| Formula | Symmetry | Case | expt. | Theory | Result |
|---|---|---|---|---|---|
| scheelite-type ZrSiO$_{4}$ | - | under an applied pressure of 15 GPa | ZrSiO4 (phase not stated) at ambient pressure: electronic permittivity 3.8 (refractive index squared); ZrSiO4 (zircon, I41/amd) at ambient pressure: refractive index 1.92 (visible light), size of the birefringence 0.059 (high-type zircon) | DFT-PBEsol | lowest Γ-point phonon frequency excluding acoustic modes (imaginary reported as negative) 209.3 1/cm; relative permittivity ε$_{r}$ (electronic contribution, averaged over directions) 4.553; long-wavelength index of refraction (isotropic average) 2.134; linear birefringence (e-ray index minus o-ray index) -0.004 |
| Fe3PdC | Pm-3m | - | - | AM05+SOC | net magnetic moment μ 1.53 μB/atom |